Simulation summary

crystal & symmetry & system & theory & ionization energy [eV] & measured \\
\hline
bismuth telluride Bi$_2$Te$_3$ & R$\bar{3}$m, No. 166 & 2D slab, 2 monolayers & PBE+D3(BJ) & 4.95 & Bi2Te3 (R-3m): ionisation energy = 5.3 eV (photoemission threshold) \\